- the gas-phase ion-pair formation e⁻ + TiH3(SH) → TiH3⁺ (rearranged) + SH⁻ + e⁻: ωB97M-V//ωB97X-D3(BJ) (remark: not checked against measurements; unsure, as CCSD(T) disagrees) thermochemical threshold energy at 0 K 7.90 eV
- polar dissociation of an isolated SnF2(OH)2 molecule to SnF2(OH)⁺ and OH⁻ by electron impact: B2GP-PLYP-D3(BJ)//ωB97X-D3(BJ) (remark: not checked against measurements) thermochemical threshold energy at 0 K 11.32 eV
- gas-phase dissociative ionization e⁻ + SbH2(tBu) → SbH(tBu)⁺ (rearranged) + H + 2 e⁻: r2SCAN-D4//ωB97X-D3(BJ) (remark: not checked against measurements) thermochemical threshold energy at 0 K 10.30 eV
- gas-phase ion-pair dissociation e⁻ + Rh(O)H2 → Rh(O)H⁺ + H⁻ + e⁻: PBE0-D3(BJ)//ωB97X-D3(BJ) (remark: not checked against measurements) thermochemical threshold energy at 0 K 10.87 eV
- gas-phase dissociative ionization e⁻ + Rh(C5Me5)(cod) → Rh(cod) + C5Me5⁺ + 2 e⁻, cod: 1,5-cyclooctadiene: PBE0-D3(BJ)//ωB97X-D3(BJ) (remark: not checked against measurements) thermochemical threshold energy at 0 K 10.53 eV
- gas-phase dissociative ionization e⁻ + Ti(OiPr)2 → Ti(OiPr) + OiPr⁺ (rearranged) + 2 e⁻: r2SCAN-D4//ωB97X-D3(BJ) (remark: not checked against measurements; a ground state's spin is unsure) thermochemical threshold energy at 0 K 10.58 eV
- the gas-phase ion-pair formation e⁻ + SiH3(dmae) → SiH3⁻ + dmae⁺ (rearranged) + e⁻, dmae: 2-dimethylaminoethoxo: B2GP-PLYP-D3(BJ)//ωB97X-D3(BJ) (remark: not checked against measurements) thermochemical threshold energy at 0 K 8.27 eV
- gas-phase ion-pair dissociation e⁻ + CFBrI → CFI⁺ + Br⁻ + e⁻: B2GP-PLYP-D3(BJ)//ωB97X-D3(BJ) (remark: not checked against measurements) thermochemical threshold energy at 0 K 8.06 eV
- dissociation of an isolated PtS2 molecule into PtS and S⁻ upon capture of a free electron: CCSD(T)//ωB97X-D3(BJ) (remark: not checked against measurements) thermochemical threshold energy at 0 K 1.44 eV
- the gas-phase ion-pair formation e⁻ + Al(SiMe3)Cl → AlCl⁻ + SiMe3⁺ + e⁻: B2GP-PLYP-D3(BJ)//ωB97X-D3(BJ) (remark: not checked against measurements) thermochemical threshold energy at 0 K 7.17 eV
- the gas-phase dissociative electron attachment e⁻ + LaMe2(OH) → LaMe2⁻ + OH: B2GP-PLYP-D3(BJ)//ωB97X-D3(BJ) (remark: not checked against measurements) thermochemical threshold energy at 0 K 4.45 eV
- dissociation of an isolated SnH2(OH)2 molecule into SnH(OH)2 and H⁻ upon capture of a free electron: CCSD(T)//ωB97X-D3(BJ) (remark: not checked against measurements) thermochemical threshold energy at 0 K 2.41 eV
- the gas-phase dissociative electron attachment e⁻ + SnMeF2 → SnMeF⁻ + F: r2SCAN-D4//ωB97X-D3(BJ) (remark: not checked against measurements) thermochemical threshold energy at 0 K 2.76 eV
- the gas-phase dissociative electron attachment e⁻ + Ta(OMe)5 → Ta(OMe)4 + OCH3⁻: PBE0-D3(BJ)//ωB97X-D3(BJ) (remark: not checked against measurements) thermochemical threshold energy at 0 K 2.87 eV
- dissociative ionization of gaseous YCl3(OH2) to YCl3⁺ + H2O + 2e⁻ by electron impact: r2SCAN-D4//ωB97X-D3(BJ) (remark: not checked against measurements) thermochemical threshold energy at 0 K 11.49 eV
- the gas-phase dissociative electron attachment e⁻ + AlCl3(CO) → AlCl3⁻ + CO: CCSD(T)//ωB97X-D3(BJ) (remark: not checked against measurements) thermochemical threshold energy at 0 K -0.86 eV